Calculated properties

We ran PET-OMat on delafossite PdCrO2 (temperature: 1600) and found that its maximum minus minimum axial CTE (300–1600 K, uMLIP MD) is 7.1 ppm/K.
When CaAs2O6 in No. 162 (temperature: 1600) is calculated with PET-MAD, the maximum minus minimum axial CTE (300–1600 K, uMLIP MD) is 1.7 ppm/K.